## V_O–F complex near the a-Al2O3/a-SiO2 interface, 1.2 Å into the amorphous Al2O3 from interface 1
r²SCAN results
remark: one site in one model; a nearby site is lower; a lower state of another sort isn't counted; includes a wider rearrangement of the stack; a lower structure may be missing; not checked against measurements
energy to release F to an interstitial site 5.1 Å into amorphous Al2O3, Fermi level at the VBM of amorphous Al2O3: 1.78 eV